Calculated properties

kesterite-type CZTS, -3% uniaxial deformation along [001] by PBEsol (remark: doubtful: the gap is so narrow that the bands may be crossed or inverted) -> theoretical E$_{gap}$ 0.07 eV
1T-platinum diselenide (space group P$\bar{3}$m1, trigonal), sheared by +0.75% between the [11$\bar{2}$0] and [0001] axes by HSE06+D3(BJ) (remark: doubtful: it relaxed to a cell whose proportions differ from the given one's by over 8%) -> theoretical E$_{gap}$ 0.00 eV [experimental value: PtSe2 (1T, P-3m1): band gap = 0.62 eV (film, bilayer, scanning tunneling spectroscopy)]